Calculated properties

Formula  System  Method  Remark  ¹¹⁵In quadrupolar coupling constant C_Q [MHz]
amorphous 4:1:1 indium-gallium-zinc oxide  In atom (bonded to 6 O; 2.99 Å from the defect) at interstitial H (charge -1; as H on metal; nearest metals Zn at 1.6 Å, In at 2.4 Å, Ga at 2.9 Å, In at 3.0 Å and In at 3.0 Å)  LAK on r²SCAN geometries  such values missed their lab check, which had only other elements; a learned potential made the glass; usually not the lowest form at this charge  -67